Computed values

non-polar orthorhombic (Pbcn) HfO2 with Al on 6.25% of the cation sites and Nb on 6.25% of the cation sites, stress-free, one quasi-random Hf28Al2Nb2O64 cell by DFT (r2SCAN) (remark: not checked against measurements) → pseudocubic short-axis length 4.870 angstrom, median of the three pseudocubic lattice parameters 5.178 angstrom, longest pseudocubic axis 5.701 angstrom
polar Pca2₁ ZrO₂ containing Sr on 6.25% of cation sites together with compensating O-site vacancies on 3.12% of O sites, stress-free, one Zr₃₀Sr₂O₆₂ SQS, monodomain, 1 = long axis, 3 = polarization direction with fluorite as the nonpolar reference by r2SCAN+rVV10 (remark: not checked against measurements) → stiffness coefficient C44 82 GPa, stiffness coefficient C55 73 GPa, stiffness coefficient C66 99 GPa
pair of (001) TiN electrodes separated by amorphous HfO₂ and amorphous SiO₂ (stack enriched in O by 1.7 atoms/nm²), O atom (bonded to 4 Hf at 2.08 to 2.49 Å; 3.6 Å from the defect's centre; 4.1 Å into the amorphous HfO2 from the electrode's outer plane) at interstitial N (2.1 Å into the amorphous HfO2 from the electrode's outer plane) in a stack by PBEsol ΔSCF on r2SCAN geometries (remark: atoms' shifts narrowly missed their lab check; one small model of the interface; includes a wider rearrangement of the stack; the shift's zero is unsure by a few tenths of an eV) → O 1s XPS peak shift toward higher binding energy relative to the mean line of defect-free a-HfO₂ at 3–5.5 Å from the metal -0.42 eV, initial-state part of the O 1s XPS chemical shift, measured from the mean line position 3–5.5 Å away from the metal in amorphous HfO₂ with the defect absent -0.35 eV, final-state contribution to the O 1s core-level shift relative to the average line 3 to 5.5 Å from the metal in defect-free amorphous HfO₂ -0.07 eV
cubic GaAs, Bᵢ, [defect] = 1×10²⁰ cm⁻³, q = +1, ignoring scattering from mobile carriers by HSE06 (partly with r2SCAN force constants) + T-matrix and Boltzmann transport (remark: the same calculation in r2SCAN missed its lab check on dopants that give free carriers; the defect's scattering is probably a little low; from a small supercell, whose images affect the defect strongly) → mean phonon-defect scattering rate at 0.5 THz (force-constant perturbation only) 0.034 ns⁻¹, mean phonon-defect scattering rate at 1 THz (force-constant perturbation only) 0.90 ns⁻¹, mean phonon-defect scattering rate at 1.5 THz (force-constant perturbation only) 20 ns⁻¹, mean phonon-defect scattering rate at 2 THz (force-constant perturbation only) 83 ns⁻¹, mean phonon-defect scattering rate at 3 THz (force-constant perturbation only) 64 ns⁻¹, mean phonon-defect scattering rate at 4 THz (force-constant perturbation only) 97 ns⁻¹
Nb2AlC MAX phase (P63/mmc) by r2SCAN with spin–orbit coupling (remark: not checked against measurements) → combined area of the spin-up and spin-down Fermi surfaces 22.9 Å⁻², average Fermi velocity 6.07 ×10⁵ m/s, Fermi-level DOS per atom 0.398 states/(eV atom)
gas-phase dissociative ionization e⁻ + SiH(NHtBu)2 → Si(NHtBu)2 + H⁺ + 2 e⁻ by B2GP-PLYP-D3(BJ)//ωB97X-D3(BJ) (remark: not checked against measurements) → minimum energy thermochemically required for the reaction at 0 K 15.26 eV
a-C:H with 36 at.% H (modeled as C₉₆H₅₄), one Ne atom by transition-state theory on r2SCAN on r2SCAN+rVV10 geometries (remark: not checked against measurements; the glass is a bond-switching model; uncertain by an order of magnitude or more; a real film may be far more permeable) → dilute-gas permeability at 25 °C (log10 of the value in mol/(m s Pa), median of 5 cells) -28.9, dilute-gas permeability at 200 °C (log10 of the value in mol/(m s Pa), median of 5 cells) -23.2, dilute-gas permeability at 400 °C (log10 of the value in mol/(m s Pa), median of 5 cells) -20.3
amorphous In-Zn-O with In:Zn = 5:1, O atom (bonded to 4 In; 3.22 Å from the defect) at interstitial H (charge -1; as H on metal; nearest metals In at 1.8 Å, In at 2.6 Å, In at 2.7 Å, In at 3.0 Å and In at 3.1 Å) by LAK on r2SCAN geometries (remark: such values missed their lab check; a learned potential made the glass; usually not the lowest form at this charge) → electric quadrupole coupling constant C_Q of the O-17 nucleus 2.07 MHz
amorphous In-Ga-Zn oxide (In:Ga:Zn = 1:3:2), Ga atom (bonded to 5 O; to 4 O without the defect; 2.43 Å from the defect) at interstitial H (charge -1; as a hydroxyl; nearest metals Ga at 2.4 Å, Zn at 2.6 Å, In at 2.9 Å, Zn at 3.0 Å and Zn at 3.0 Å) by DFT (r2SCAN) (remark: not checked against measurements; a learned potential made the glass; metals trap two of the electrons, and in HSE06 such forms are almost never as stable as charge +1; includes a lasting rearrangement of the glass; without the cell's charged background, about 0.2 eV higher per unit of positive charge; with the core hole its sign may differ) → initial-state contribution to the Ga 1s binding energy shift from the average over Ga atoms in the defect-free film -0.33 eV, initial-state Ga 1s core-level shift (CLS) from the same atom's binding energy in the pristine structure -0.33 eV
clean (001) surface of silicon with 2×1 periodicity, reaction GeH3CH3(g) → GeH2CH3* + H* (dissociative adsorption) at neighbouring atoms of two dimers in one row (bare Si and bare Si), 2.36 nm² slab cell by transition-state theory on rev-vdW-DF2//r2SCAN+rVV10 (remark: r2SCAN+rVV10 missed its lab check on barriers) → log10(rate/s⁻¹) per free site from the gas at 1 Torr, 400 °C 3.5, log10(rate/s⁻¹) per free site from the gas at 1 Torr, 600 °C 3.2, log10(rate/s⁻¹) per free site from the gas at 1 Torr, 800 °C 3.1, log10(rate/s⁻¹) per free site from the gas at 1 Torr, 1000 °C 3.0, log10 k (s⁻¹) for barrier crossing from the adsorbed state, 400 °C 10.0, log10 k (s⁻¹) for barrier crossing from the adsorbed state, 600 °C 10.6
S occupying Al sites at the coincidence-lattice interface of RuAl(110) against Ta-terminated TaN(0001) (WC structure), substituting for Al 3.4 Å from the interface plane, one solute atom per 1.51 nm², matched at 6:10 surface cells, rotated by 24.7°, TaN strained by 1.6% and -0.5% by DFT (r2SCAN) (remark: not checked against measurements; an idealized interface, with no sites tried inside the TaN) → segregation energy relative to a substitutional site in bulk RuAl (negative = favorable segregation) 0.16 eV
solid Al(iPr-guan)2Cl, molecular solid, space group: P21/c, formula units per primitive cell: 4 by rev-vdW-DF2 (remark: this method missed its lab check on differences between like compounds; this functional's sublimation energies depend on the pseudopotentials) → electronic sublimation energy (no vibrational corrections) 143.9 kJ mol⁻¹, enthalpy of sublimation at 298 K, estimated as the static sublimation energy minus 2RT 139.0 kJ mol⁻¹, crystal dissociation energy into unrelaxed monomers 154.4 kJ mol⁻¹, molecular relaxation energy (gas-phase minimum minus isolated molecule at its crystal geometry) -10.4 kJ mol⁻¹